Simulation summary

Task: estimate the PET-MAD-S 1.6 (machine-learned potential) result for NbV2Ge in Ama2, No. 40.
Answer: Voigt–Reuss–Hill shear modulus 68.98 GPa, Young's modulus (Voigt–Reuss–Hill average) 179.7 GPa, Poisson's ratio (Hill) 0.302, aggregate compressional wave velocity VP 5.664 km s⁻¹, transverse elastic wave velocity in the polycrystal 3.014 km s⁻¹ and Debye temperature from elastic wave velocities 410.0 K